Computed values

Q: What does PBEsol+U give for Np4SO3 (Pm-3m, #221)?
A: The largest atomic spin magnetic moment is 3.403 μB.

Q: What does PBEsol+U+D3(BJ)-ATM give for LiCaUF8 (I-4)?
A: The largest atomic spin magnetic moment is 0.863 μB.